DFT-PBEsol gives Mn2Fe2CoNi (space group P4mm) (1 + 1 superlattice) a volume of 11.0 Å³/atom.
SevenNet-0+D3(BJ) (machine-learned potential) gives CaCdCl4 (space group No. 12) a volume of 26.0 Å³/atom.